- high-temperature LaIr2Si2: r²SCAN D(E) averaged from about 0.4 eV below to about 0.4 eV above EF 0.509 states/eV per atom
- SrAu4Zn6 [P-6m2, no. 187], point defect Zn_Au^0 (8-fold site), supercell of 33 atoms: r²SCAN D(E) averaged from about 0.4 eV below to about 0.4 eV above EF 0.351 states/eV per atom
- Sr2Pt4Zn3In [P-4m2, no. 115], point defect v_Sr^0, supercell of 30 atoms: HISS D(E) averaged from about 0.4 eV below to about 0.4 eV above EF 0.255 states/eV per atom
- rocksalt InTe, point defect v_Te^0, supercell of 32 atoms: PBEsol D(E) averaged from about 0.4 eV below to about 0.4 eV above EF 0.387 states/eV per atom
- ScRh4 [C2/m, no. 12]: r²SCAN D(E) averaged from about 0.4 eV below to about 0.4 eV above EF 0.983 states/eV per atom
- Zr2Al2Si2C5 [R-3m, no. 166], point defect v_Al^0, supercell of 33 atoms: HSE06 D(E) averaged from about 0.4 eV below to about 0.4 eV above EF 0.193 states/eV per atom
- enargite-type Cu3SbS4, point defect Na_Sb, site fraction 1/4: PBEsol D(E) averaged from about 0.4 eV below to about 0.4 eV above EF 0.506 states/eV per atom
- cubic BaFeO3 [Pm-3m], Sb substituting for Fe, 1 in 7: v2-sregTM D(E) averaged from about 0.4 eV below to about 0.4 eV above EF 0.209 states/eV per atom, near-EF spin polarization -27.14 %, total spin moment per cell 22.87 Bohr magnetons, largest local magnetic moment (spin contribution) 3.178 Bohr magnetons
- HfZnGa6 [P4/mmm, no. 123], point defect Zn_Hf^0, supercell of 32 atoms: HISS D(E) averaged from about 0.4 eV below to about 0.4 eV above EF 0.310 states/eV per atom
- Zr2MoFe3 [R-3m, no. 166], point defect Y_Zr, site fraction 1/12: PBEsol (remark: doubtful: it relaxed to a cell whose proportions differ from the given one's by over 8%) D(E) averaged from about 0.4 eV below to about 0.4 eV above EF 1.001 states/eV per atom, near-EF spin polarization -0.59 %, total spin moment per cell 0.307 Bohr magnetons, largest local magnetic moment (spin contribution) 1.189 Bohr magnetons
- Hf5Si3 [P63/mcm], Ru substituting for Si, 1 in 12: WC D(E) averaged from about 0.4 eV below to about 0.4 eV above EF 0.573 states/eV per atom
- Lu5Sn3O [Fmmm, no. 69], point defect P_O, site fraction 1/4: r²SCAN D(E) averaged from about 0.4 eV below to about 0.4 eV above EF 0.554 states/eV per atom
- Y2Ir3AuSi4 [C222, no. 21]: vdW-DF-cx D(E) averaged from about 0.4 eV below to about 0.4 eV above EF 0.526 states/eV per atom
- ordered SrMg0.25Zn0.75 [Pmm2, no. 25], point defect La_Sr (next to 2 Mg and 5 Zn), site fraction 1/16: PBEsol D(E) averaged from about 0.4 eV below to about 0.4 eV above EF 0.952 states/eV per atom
- Ba2RuRhGe2 [P-4m2, no. 115]: WC D(E) averaged from about 0.4 eV below to about 0.4 eV above EF 0.565 states/eV per atom
- IrNi6Cu5 [Immm, no. 71]: optPBE-vdW D(E) averaged from about 0.4 eV below to about 0.4 eV above EF 1.200 states/eV per atom, near-EF spin polarization -10.23 %, largest local magnetic moment (spin contribution) 0.169 Bohr magnetons